With DFT (PBEsol), we obtain for FeMoAl (No. 164) (remark: not the ground state) a Poisson's ratio νH in the Hill approximation of 0.346, a longitudinal wave velocity of the polycrystalline aggregate of 6.218 km s⁻¹, a transverse elastic wave velocity in the polycrystal of 3.013 km s⁻¹ and a ΘD (elastic) of 424.7 K. Calculations on CaCu3B (No. 99) (keeping the CaPd3B lattice) with DFT (PBEsol) (remark: without LO-TO splitting) yield a maximum zone-center phonon frequency (no LO-TO splitting) of 452 1/cm.